Calculated properties

According to r²SCAN+rVV10, the reaction In* + 3 HCl(g) + TMEDA(g) → In vacancy holding 3 H + InCl3(TMEDA)(g) (TMEDA = tetramethylethylenediamine) at a top In atom (originally bonded to 5 O) on bare bixbyite In2O3(111) (1.78 nm² cell) (remark: not checked against measurements; the last uptake includes an O atom's return to its site) has an overall reaction energy per atom removed of -3.32 eV.